First-principles data

AlAsO4 (P21, No. 4) by DFT (r2SCAN) → electron mass (at 13° from a) 0.58 m_e, electron mass (across that direction) 0.55 m_e
PtRb2I4Cl2 (C2/m, No. 12) by r2SCAN+rVV10 → electron mass (along b) 0.38 m_e, electron mass (along c) 0.46 m_e, electron mass (normal to the bc plane) 1.3 m_e
WTaSe4 (Pm, No. 6) by r2SCAN+rVV10 → electron mass (normal to the ab plane) 0.16 m_e, electron mass (along a) 1.5 m_e, electron mass (along b) 1.8 m_e
C16H32CoN6O14 (P-1, No. 2) by r2SCAN+rVV10 → electron mass (at 6° from [011]) 44 m_e
Cs2MnV2O6Br2 (Cmm2) by r2SCAN+U → electron mass (along a) 10 m_e, electron mass (along b) 26 m_e
AgInO5S (C2/c, No. 15) by DFT (r2SCAN) → electron mass (along b) 0.38 m_e, electron mass (along c) 0.39 m_e, electron mass (normal to the bc plane) 0.53 m_e
Ag3AsF6Cl2 (C2/m, No. 12) by DFT (r2SCAN) → electron mass (at 24° from [101]) 0.43 m_e, electron mass (along b) 0.51 m_e, electron mass (at 28° from [10−1]) 0.64 m_e
Sr3Na4P4 (Immm, No. 71) by DFT (r2SCAN) → electron mass (along b) 0.27 m_e, electron mass (along a) 0.83 m_e, electron mass (along c) 16 m_e